Task: estimate the rVV10 result for CH7N7O4 in Pc (at 1 GPa) (remark: doubtful).
Answer: average electron effective mass 4.64 m_e

Q: What does r2SCAN+D3(BJ) give for C4H16B5NO11 in P1 (-0.75% (001) biaxial strain) (remark: doubtful: the cell isn't fully relaxed)?
A: The average electron effective mass is 0.71 m_e.

Task: estimate the PBEsol result for CoRbO2 in P6_3/mmc (remark: doubtful).
Answer: average electron effective mass 1.48 m_e

Q: What does LDA give for CH4 in I-43m?
A: The average electron effective mass is 0.63 m_e.

Q: What does r²SCAN give for ZnHg3Mg2S6 in P3m1 (at 2 GPa)?
A: The average electron effective mass is 0.14 m_e.

Task: estimate the r²SCAN result for Ta3Pb4NaO12 in Im-3m.
Answer: average electron effective mass 0.28 m_e

Q: What does rev-vdW-DF2 give for cyclododecasulfur (sulfur) (-3% (001) biaxial strain)?
A: The average electron effective mass is 0.54 m_e.

Q: What does HSE06 give for BaSbO3 in C2/m (remark: doubtful)?
A: The average electron effective mass is 0.28 m_e.

Task: estimate the r²SCAN result for ordered K0.2Na0.8Br in Immm.
Answer: average electron effective mass 0.35 m_e

Task: estimate the TASK result for CH7Ga3O in P-1 (-3.6% (010) biaxial strain) (remark: doubtful).
Answer: average electron effective mass 4.94 m_e

Task: estimate the HSEsol result for TiSr3SiO7 in I4mm.
Answer: average electron effective mass 0.56 m_e

Q: What does rVV10 give for TlLiO in C2/m?
A: The average electron effective mass is 0.33 m_e.

Task: estimate the r²SCAN result for GaIn2NaI4 in P2/m.
Answer: average electron effective mass 0.29 m_e

Task: estimate the r²SCAN result for Mg7CdS6Se2 in P3m1.
Answer: average electron effective mass 0.33 m_e

Task: estimate the HSEsol result for ZnLiNaO2 in P3m1 (-3.6% uniaxial deformation along [0001]).
Answer: average electron effective mass 0.32 m_e

Q: What does rMS-RPBEl give for AgCaTeI in R-3m?
A: The average electron effective mass is 0.32 m_e.